[r2SCAN meta-GGA] Mn₃Ni [P4̄m2, tetragonal]: energy gain of noncollinear order over the lowest collinear state = 20.8 meV per magnetic atom, energy lowering due to spin noncollinearity with the structure frozen = 28.6 meV per magnetic atom, noncoplanar stabilization energy relative to the most stable coplanar or collinear spin configuration = 0.0 meV per magnetic atom, E(trial's own order) − E(lowest order found, collinear or not) = 23.2 meV per magnetic atom, relative spin angle θ for the closest neighbors that are not collinear = 120 deg, net moment per magnetic atom from an unconstrained noncollinear calculation = 0.00 μB
[r2SCAN meta-GGA] L12 Mn₃Ir: energy gain of noncollinear order over the lowest collinear state = 66.2 meV per magnetic atom, energy lowering due to spin noncollinearity with the structure frozen = 67.3 meV per magnetic atom, noncoplanar stabilization energy relative to the most stable coplanar or collinear spin configuration = 0.0 meV per magnetic atom, E(trial's own order) − E(lowest order found, collinear or not) = 66.2 meV per magnetic atom, relative spin angle θ for the closest neighbors that are not collinear = 120 deg, net moment per magnetic atom from an unconstrained noncollinear calculation = 0.00 μB